DFT results

Formula, Space group, Method, Formation energy [eV per atom], measured
CsLuCl4, I41/a, GGA-PBE, -2.18, -
CeTcSi2, P2_1/m, GGA-PBE, -0.66, -
HgTeI, P2_1/c, r2SCAN+rVV10, -0.16, -
Rb34Sr7S24, P1, r²SCAN, -1.44, -
RbHgAuI6, I-4m2, HSEsol, -0.47, -
RbAuSe, Pmma, r²SCAN, -0.84, -
gadolinium oxyhydroxide, R3m, r2SCAN+rVV10, -2.71, -
CoNi14In7, Amm2, GGA-PBEsol, -0.10, -
SrOs2P2, I4/mmm, r2SCAN+rVV10, -0.74, -
SrMo2O2(P2O7)2, P2_1/c, r2SCAN+U, -2.48, -
manganese, Im-3m, r²SCAN, 0.00, "Mn (β, P4332): formation enthalpy = 2 kJ/mol (298 K)"
CsCrVF6, Imma, r2SCAN+U, -3.11, -